According to GGA-PBEsol, cobalt diffusion along the CSL heterointerface of Ru(0001) and N-terminated TiN(111) (16:13 coincidence cell, rotation angle 13.9°, TiN strained by 0.3% and 0.3%) (remark: the same calculation in r2SCAN missed its lab check; an idealized interface) has a diffusion barrier of the Co_RuV_Ru pair along [2-1-10] of 2.18 eV, a diffusion barrier of the Co_RuV_Ru pair along [01-10] of 2.18 eV, an activation energy for migration of the Co interstitial or interstitialcy along [2-1-10] of 2.31 eV and an activation energy for migration of the Co interstitial or interstitialcy along [01-10] of 2.31 eV.